Q: What does PBEsol on r2SCAN+rVV10 geometries give for a free-standing HfO$_{2}$ slab (parent phase: tetragonal P42/nmc, orientation: (001), cation layers: 6) (planes indexed using lattice constants 3.6, 3.6, 5.2 Å, after adsorption of 2 HF on each face of the 25 Å² cell) (remark: not checked against measurements; it may have no barrier to the lower form; sensitive to the arrangement of H; only metastable)?
A: The absolute vacuum-level difference between the two surfaces is 0.01 eV.